DFT results

rev-vdW-DF2//r2SCAN+rVV10 predicts that trimethoxy(propyl)silane adsorbed on Cu$_2$O(100) model of the Cu native oxide, with 5.6 bridging OH sites per nm² (A = 1.43 nm² per cell) (remark: not checked against measurements) has a molecular adsorption energy (negative if bound) of -0.92 eV.
LAK on r2SCAN geometries gives a Ga atom (bonded to 5 O; to 6 O without the defect; 2.32 Å from the defect) at an O vacancy (charge +2; the missing O was bonded to 2 In and 2 Ga; nearest metals In at 2.2 Å, Ga at 2.2 Å, Ga at 2.3 Å, In at 2.4 Å and In at 3.0 Å) in amorphous 3:2:1 indium-gallium-zinc oxide (remark: such values missed their lab check; a learned potential made the glass; includes a lasting rearrangement of the glass) a quadrupole coupling C_Q of ⁷¹Ga of -3.8 MHz.
HSE predicts that a regular As-As bond with added H near the interface of Al2O3 on As-terminated In0.5Ga0.5As(001) (1.2 Å deep in In$_{0.5}$Ga$_{0.5}$As, interface 1, top As-terminated In$_{0.5}$Ga$_{0.5}$As(001)/Al$_2$O$_3$ interface) (remark: one site in one model; includes a wider rearrangement of the stack; not checked against measurements) has a binding energy (positive if bound) relative to a free H atom (charge +2 before and after) of 2.32 eV, a binding energy (positive if bound) relative to a free H atom (charge +1 before and after) of 3.06 eV, a binding energy (positive if bound) relative to a free H atom (Fermi level at the VBM of In0.5Ga0.5As) of 2.88 eV, a binding energy (positive if bound) relative to a free H atom (Fermi level at mid-gap of In0.5Ga0.5As) of 2.62 eV and a binding energy (positive if bound) relative to a free H atom (Fermi level at the CBM of In0.5Ga0.5As) of 2.36 eV.
r²SCAN predicts that a Zn atom (bonded to 4 O; 3.91 Å from the defect) at an O vacancy holding two H (charge +2; as one H on metal and a hydroxyl; the missing O was bonded to 1 In, 1 Ga and 2 Zn; nearest metals Ga at 1.9 Å, Zn at 2.0 Å, Zn at 2.2 Å, In at 3.1 Å and Ga at 3.5 Å) in amorphous 1:3:6 indium-gallium-zinc oxide (remark: not checked against measurements; a learned potential made the glass; without the cell's charged background, about 0.2 eV higher per unit of positive charge; with the core hole its sign may differ) has an initial-state Zn 1s binding-energy shift (relative to its element's mean in the defect-free film) of -0.55 eV and an initial-state Zn 1s binding-energy shift (relative to the same atom without the defect) of 0.04 eV.
harmonic transition-state theory on optB88-vdW//rev-vdW-DF2 gives the reaction Si2H6* → 2 SiH3* on Si-terminated C54-TiSi2(111) precovered with 3.7 N(CH3)2 per nm² (in-plane cell area 1.36 nm²) (remark: the same calculation in rev-vdW-DF2 missed its lab check on clean surfaces' barriers; an adsorbed state may be short-lived; it may split as it lands; the layer rearranges into a higher form than its reference, and a lower one may exist) a log10 of the forward rate constant in s⁻¹ (200 °C) of 1.5, a log10 of the forward rate constant in s⁻¹ (300 °C) of 3.1 and a log10 of the forward rate constant in s⁻¹ (400 °C) of 4.2.
HSE06 on r2SCAN geometries gives an In atom (bonded to 6 O; 3.68 Å from the defect) at interstitial H (charge +1; as a hydroxyl; nearest metals Ga at 2.4 Å, In at 2.7 Å, In at 2.8 Å, Ga at 3.1 Å and Ga at 3.3 Å) in amorphous InGaO_x (In/Ga = 1/1) (remark: such values missed their lab check, which had only other elements; a learned potential made the glass) a quadrupole coupling C_Q of ¹¹⁵In of 270 MHz.
r²SCAN predicts that an O atom (bonded to 1 In, 1 Ga and 1 Zn; 3.82 Å from the defect) at an O vacancy holding two H (charge 0; as two H on metals; the missing O was bonded to 4 In; nearest metals In at 2.1 Å, In at 2.3 Å, In at 2.3 Å, In at 2.5 Å and Zn at 3.5 Å) in low-density non-crystalline InGaZnO$_4$ (mass density 5.53 g/cm³) (remark: not checked against measurements; a learned potential made the glass; the structure isn't a minimum in HSE06; with the core hole its sign may differ) has an initial-state O 1s binding-energy shift (relative to its element's mean in the defect-free film) of 0.07 eV and an initial-state O 1s binding-energy shift (relative to the same atom without the defect) of -0.03 eV.
DD-r2SCAN predicts that P on O's site in alpha-Al2O3 in R-3c (in its lowest form at each charge) (remark: not checked against measurements) has a relaxation volume (charge 0) of 16.3 Å³.
r2SCAN + T-matrix and Boltzmann transport predicts that Mo on Al's site in wurtzite AlN in P63mc (charge +1, 2 unpaired electrons, no free-carrier scattering, 1e20 defects/cm³) (remark: this method missed its lab check on dopants that give free carriers; the defect's scattering is probably a little low; leaves out scattering by the defect's spin or reorientation) has a mean phonon-defect scattering rate (2 THz) of 2.9 ns⁻¹, a mean phonon-defect scattering rate (3 THz) of 210 ns⁻¹, a mean phonon-defect scattering rate (4 THz) of 140 ns⁻¹, a mean phonon-defect scattering rate (6 THz) of 110 ns⁻¹, a mean phonon-defect scattering rate (8 THz) of 81 ns⁻¹ and a mean phonon-defect scattering rate (12 THz) of 78 ns⁻¹.
PBEsol on HSE06 geometries gives the model's 9 O atoms bonded to two Hf and two Zr in the amorphous Hf0.5Zr0.5O2 in a stack of amorphous Hf0.5Zr0.5O2 on amorphous SiO2 (remark: atoms' shifts narrowly missed their lab check; one small model of the interface) a mean initial-state O 1s binding-energy shift (relative to the mean line inside the amorphous Hf0.5Zr0.5O2) of 0.29 eV, a lowest initial-state O 1s binding-energy shift (relative to the mean line inside the amorphous Hf0.5Zr0.5O2) of 0.01 eV and a highest initial-state O 1s binding-energy shift (relative to the mean line inside the amorphous Hf0.5Zr0.5O2) of 0.51 eV.
harmonic transition-state theory on optB88-vdW//rev-vdW-DF2 predicts that the reaction Al(C2H5)Br2* → Al(C2H5)Br* + Br* on Al-terminated Al3Ti(110) (remark: the same calculation in rev-vdW-DF2 missed its lab check on barriers) has a log10 of the forward rate constant in s⁻¹ (200 °C) of 11.4, a log10 of the forward rate constant in s⁻¹ (300 °C) of 11.6, a log10 of the forward rate constant in s⁻¹ (400 °C) of 11.7, a log10 of the backward rate constant in s⁻¹ (300 °C, per site at unit coverages) of 12.3 and a log10 of the reaction probability per collision from the gas (300 °C) of 0.0.
HSE06 on r2SCAN geometries gives an O atom (bonded to 3 In and 1 Zn; 3.21 Å from the defect) at an O vacancy holding two H (charge 0; as two H on metals; the missing O was bonded to 4 In; nearest metals In at 2.3 Å, In at 2.6 Å, In at 2.6 Å, In at 2.8 Å and Zn at 3.0 Å) in amorphous In-Zn oxide (In:Zn = 1:2) (remark: such values missed their lab check; a learned potential made the glass) a quadrupole coupling C_Q of ¹⁷O of 2.64 MHz.
r2SCAN+rVV10 predicts that the reaction MoCp2H2 → MoH(C5H5)2* + H* (MoCp2H2 = bis(cyclopentadienyl)dihydridomolybdenum) at a full inhibitor layer of acetylacetone (enol) (bound by Hacac → C5H7O2* + ½ H2; 2.7 per nm²) on clean W(110) surface (A = 1.48 nm² per cell) (remark: not checked against measurements; a higher saddle may lie on the way; from a constrained structure, not a true saddle; other bonds change too; the inhibitors move aside, over an unknown barrier; the top may be a constrained point on the way into the layer) has a transition-state energy (relative to the separated reactants) of 2.06 eV and a shift of the transition-state energy by the inhibitor (inhibited less uninhibited surface, each at its best site) of 7.12 eV.
transition-state theory with Eckart tunneling on r2SCAN-D4//ωB97X-D3(BJ) gives the gas-phase abstraction Cu(iPr-amd) + CH3 → Cu(CH3CH(CH3)NC(CH3)NC(CH3)CH3) + CH4 (iPr-amd: N,N'-diisopropylacetamidinate) (remark: not checked against measurements; overstated, as the saddle lies below the reactants) a log10 of the rate constant in cm³ molecule⁻¹ s⁻¹ (100 °C, high-pressure limit) of -9.2, a log10 of the rate constant in cm³ molecule⁻¹ s⁻¹ (200 °C, high-pressure limit) of -9.2, a log10 of the rate constant in cm³ molecule⁻¹ s⁻¹ (300 °C, high-pressure limit) of -9.1 and a log10 of the rate constant in cm³ molecule⁻¹ s⁻¹ (400 °C, high-pressure limit) of -9.1.
r2SCAN+rVV10 predicts that a freestanding (110)-oriented tetragonal ZrO$_2$ (P42/nmc) thin film with a thickness of 7 cation layers (orientation given in the axes of a 3.6 × 3.6 × 5.2 Å cell, both faces clean) (remark: the same calculation in HSE06 missed its lab check; it may have no barrier to the lower form; only metastable; the k-mesh can miss a band edge) has an ionisation energy (from the bulk band edge, mean of both faces) of 8.11 eV.
HSE predicts that interstitial O in amorphous Ga-Zn oxide (Ga:Zn = 5:1) (at a site where it rests at charge 0 as a peroxide ion, with O bonded to Ga at 1.88 Å, Zn at 2.33 Å, and O bonded to Ga at 1.96 Å, Zn at 2.05 Å, Fermi level at the conduction band minimum, against ½O2) (remark: a learned potential made the glass; not checked against measurements, and a related check on crystals missed; one site in one model) has a formation energy (charge 0) of 1.43 eV and a formation energy (charge -2) of -1.19 eV.